Computed values

SnO (Pmn2₁), Cl_O defect, 1 in every 16 substituted
functional: r²SCAN+D3(BJ)
remark: doubtful
net magnetic moment of the simulation cell (spin only): 0.999 μ_B

GeSi₃ (R3m), neutral Vac_Ge defect, 28-atom supercell under +1.5% (0001) biaxial strain ({111} of the parent cubic lattice)
functional: r²SCAN
remark: doubtful
net magnetic moment of the simulation cell (spin only): 2 μ_B